Q: What does r2SCAN on r2SCAN+rVV10 geometries give for intact adsorbed SiF4 on HfO<sub>2</sub>(001) (monoclinic, hydroxylated, bridging OH at 7.6 nm⁻²) (coverage 0.95 per nm²)?
A: The shift of the vacuum level by the adsorbate (relative to the adsorbate-free surface) is 0.80 eV.

Q: What does r2SCAN on r2SCAN+rVV10 geometries give for the adsorbed product of the step S-H* + InMe3 → S-InMe2* + CH4 on zinc-blende ZnS(110) with a monolayer of H<sub>2</sub>S (one per top-layer Zn) that is one-third dissociated to SH and H (coverage 0.82 per nm²) (remark: the surface is metastable, as it has a lower form; the product may have lower forms)?
A: The shift of the vacuum level by the adsorbate (relative to the adsorbate-free surface) is -0.16 eV.

Q: What does r2SCAN on r2SCAN+rVV10 geometries give for intact adsorbed 1,3-dimethylimidazol-2-ylidene on hydroxylated α-Al<sub>2</sub>O<sub>3</sub>(0001) surface with 15.3 bridging OH groups per nm² (coverage 0.73 per nm²)?
A: The shift of the vacuum level by the adsorbate (relative to the adsorbate-free surface) is -0.56 eV.

Q: What does r2SCAN on r2SCAN+rVV10 geometries give for intact adsorbed tetramethylethylenediamine on α-cristobalite SiO2(101) with 4.9 single silanols per nm² (coverage 0.61 per nm²)?
A: The shift of the vacuum level by the adsorbate (relative to the adsorbate-free surface) is -1.11 eV.

Task: estimate the r2SCAN on r2SCAN+rVV10 geometries result for reacted Ti(NMe2)4 (turned into C8H25N4Ti (with H from the slab, on O)) on hydroxylated anatase TiO2(001), with 4.7 terminal OH per nm² (coverage 0.78 per nm²) (remark: the real surface's full reconstruction is left out; other products may be lower).
Answer: shift of the vacuum level by the adsorbate (relative to the adsorbate-free surface) -1.45 eV

Task: estimate the r2SCAN on r2SCAN+rVV10 geometries result for the adsorbed product of the step O-H* + Ta(NMe2)5 → O-Ta(NMe2)4* + HNMe2 on OH-terminated bixbyite In<sub>2</sub>O<sub>3</sub>(111) with a bridging OH density of 3.4 nm⁻² (coverage 0.56 per nm²) (remark: the product may have lower forms).
Answer: shift of the vacuum level by the adsorbate (relative to the adsorbate-free surface) -0.38 eV

Task: estimate the r2SCAN on r2SCAN+rVV10 geometries result for reacted ZnEt2 (split into C2H6OZn (with OH from the slab, on O) and C2H5 (on Ge)) on OH/H-terminated Ge(100)-(2×1) (one of each per dimer, all OH on the same side of the dimer row) (coverage 0.78 per nm²) (remark: other products may be lower).
Answer: shift of the vacuum level by the adsorbate (relative to the adsorbate-free surface) -0.24 eV

Task: estimate the r2SCAN on r2SCAN+rVV10 geometries result for the adsorbed product of the step O-H* + O-Zr(NEtMe)3* → (O)2Zr(NEtMe)2* + HNEtMe (earlier: Zr(NEtMe)4 binds at O-H and loses NEtMe as HNEtMe) on (0001)-oriented hexagonal La<sub>2</sub>O<sub>3</sub> with a hydroxylated surface carrying 10.0 OH sites per nm² (coverage 0.83 per nm²) (remark: one of several forms of this termination; the surface is metastable, as it has a lower form; the product may have lower forms).
Answer: shift of the vacuum level by the adsorbate (relative to the adsorbate-free surface) 0.64 eV

Q: What does r2SCAN on r2SCAN+rVV10 geometries give for reacted Si2Cl6 (split into Cl5Si2 (on O) and Cl (on Zn)) on hydroxylated wurtzite ZnO(0001), with 5.6 bridging OH per nm² (coverage 0.92 per nm²) (remark: the slab has an unscreened polarization field; other products may be lower)?
A: The shift of the vacuum level by the adsorbate (relative to the adsorbate-free surface) is 1.65 eV.

Task: estimate the r2SCAN on r2SCAN+rVV10 geometries result for reacted Cl2 (split into Cl (on Al) and Cl (on N)) on bare AlN(10-10) (coverage 1.08 per nm²) (remark: other products may be lower).
Answer: shift of the vacuum level by the adsorbate (relative to the adsorbate-free surface) 0.59 eV

Q: What does r2SCAN on r2SCAN+rVV10 geometries give for intact adsorbed N2O on pristine monoclinic ZrO<sub>2</sub>(-111) (coverage 0.75 per nm²)?
A: The shift of the vacuum level by the adsorbate (relative to the adsorbate-free surface) is -0.21 eV.

Q: What does r2SCAN on r2SCAN+rVV10 geometries give for the adsorbed product of the step O-Hf(NMe2)3* + H2O → O-Hf(NMe2)2(OH)* + HNMe2 (earlier: Hf(NMe2)4 binds at O-H and loses NMe2 as HNMe2) on amorphous InGaZnO<sub>4</sub> surface with OH at an areal density of 6.9 nm⁻² (coverage 0.86 per nm²) (remark: one small patch, and a learned potential made the glass; the surface is metastable, as it has a lower form; the product may have lower forms)?
A: The shift of the vacuum level by the adsorbate (relative to the adsorbate-free surface) is -0.44 eV.

Task: estimate the r2SCAN on r2SCAN+rVV10 geometries result for the adsorbed product of the step O-H* + O-GaMe2* → (O)2GaMe* + CH4 (earlier: GaMe3 binds at O-H and loses Me as CH4) on rutile SnO<sub>2</sub>(110) bearing terminal and bridging OH at 4.7 and 4.7 nm⁻² respectively (coverage 0.78 per nm²) (remark: the product may have lower forms).
Answer: shift of the vacuum level by the adsorbate (relative to the adsorbate-free surface) -0.24 eV

Task: estimate the r2SCAN on r2SCAN+rVV10 geometries result for reacted ZnEt2 (split into C2H5Zn (on Ge and O) and C2H5 (on Si)) on (100) surface of Si<sub>0.5</sub>Ge<sub>0.5</sub> with each dimer capped by OH at silicon and H at germanium, the groups alternating sides along the row (coverage 0.82 per nm²) (remark: one random arrangement of the alloy; other products may be lower).
Answer: shift of the vacuum level by the adsorbate (relative to the adsorbate-free surface) -0.16 eV

Task: estimate the r2SCAN on r2SCAN+rVV10 geometries result for the adsorbed product of the step O-H* + AlMe2(OiPr) → O-AlMe(OiPr)* + CH4 on hydroxyl-covered β-Ga<sub>2</sub>O<sub>3</sub>(010) slab with 5.8 terminal and 5.8 bridging OH per nm² of surface (coverage 0.73 per nm²) (remark: the product may have lower forms).
Answer: shift of the vacuum level by the adsorbate (relative to the adsorbate-free surface) -0.15 eV

Task: estimate the r2SCAN on r2SCAN+rVV10 geometries result for intact adsorbed Hf(NMe2)4 on hydroxylated MgO(111) substrate with 13.1 × 10¹⁴ bridging OH groups/cm² (coverage 1.09 per nm²).
Answer: shift of the vacuum level by the adsorbate (relative to the adsorbate-free surface) 1.32 eV

Task: estimate the r2SCAN on r2SCAN+rVV10 geometries result for intact adsorbed AlMe2(OiPr) on OH-terminated 4H-SiC(0001) (one OH per surface Si atom) (coverage 1.02 per nm²) (remark: an idealized termination).
Answer: shift of the vacuum level by the adsorbate (relative to the adsorbate-free surface) 0.12 eV